Simulation summary

TaAg2Al3 (P4mm, #99) | HSE06 | calculated E_g: 0.00 eV
Pb3S2I2 (C2/m) | r2SCAN+SOC | atomic volume: 35.8 Å³ per atom
YBi3O2S4 (Cm, #8) | r2SCAN+D3(BJ) (remark: doubtful: it includes the strain energy of another functional's geometry) | ΔE_f: -1.31 eV atom⁻¹
RbKAuAs (P21/m, #11), (010) plane strained biaxially by -2.25% | PBEsol (remark: without LO-TO splitting) | maximum zone-center phonon frequency (no LO-TO splitting): 216 cm^-1
Hf3ZrNb2N6 (P-6m2, #187) | r2SCAN | atomic volume: 11.3 Å³ per atom
GaAl2PAs2 (P3m1), at 4 GPa | LDA | atomic volume: 20.6 Å³ per atom
YPt3B2 (P6/mmm, #191) | r2SCAN | electronic density of states near the Fermi level (within about 0.2 eV): 0.559 states/eV per atom | ħω_p (directional average): 6.322 eV | Drude plasma frequency for light polarized in the basal plane: 4.771 eV | intraband plasma energy for polarisation parallel to the c axis: 8.625 eV | directionally averaged resistivity–mean free path product: 9.049 10⁻¹⁶ Ω m² | (ρλ)_ab: 13.40 10⁻¹⁶ Ω m²
Sr4AsBiO (I4mm, #107) | HSE06 | calculated E_g: 1.68 eV
Cd4HgSeTe4 (I-4m2, #119) | SOGGA | calculated minimum direct band gap: 0.255 eV
SrGaPO (P3m1, #156) | PBEsol | ΔE_f: -1.64 eV atom⁻¹
AuCuCoSn (P3m1) | PET-OMat-S (machine-learned potential) | elastic stiffness coefficient c44: 33.06 GPa | Poisson's ratio (Voigt–Reuss–Hill average): 0.404 | longitudinal sound velocity v_l (polycrystalline): 3.467 km s⁻¹ | transverse sound velocity v_t of the polycrystalline aggregate: 1.394 km s⁻¹ | Debye temperature from elastic constants: 181.2 K
Mg3ZnO (Pm-3m) | r2SCAN | atomic volume: 15.1 Å³ per atom
Ag2ZnPbS4 (I-4, #82) | PET-OMat-S (machine-learned potential) | elastic stiffness coefficient c44: 21.51 GPa | Poisson's ratio (Voigt–Reuss–Hill average): 0.363 | longitudinal sound velocity v_l (polycrystalline): 3.720 km s⁻¹ | transverse sound velocity v_t of the polycrystalline aggregate: 1.727 km s⁻¹ | Debye temperature from elastic constants: 199.9 K
KNbS2 (P-6m2, #187) | PBEsol | lowest ω_opt(Γ) (< 0 if imaginary): 117.0 cm^-1 | mean clamped-ion dielectric constant: 10.48 | Tr(κ_L)/3 at room temperature: 15.11 W/m-K | in-plane (⊥ c) lattice thermal conductivity at room temperature: 18.96 W/m-K | c-axis component of the lattice thermal conductivity tensor at room temperature: 7.413 W/m-K | direction-averaged lattice contribution to the thermal conductivity at room temperature with every element isotopically pure: 15.47 W/m-K
Au2TiF6 (P-31m, #162) | PBEsol | ΔE_f: -1.94 eV atom⁻¹
L10 CoPt (P4/mmm, #123), +1.2% uniaxial deformation along [110] | MACE-MPA-0 (machine-learned potential) (remark: without LO-TO splitting) | maximum zone-center phonon frequency (no LO-TO splitting): 188 cm^-1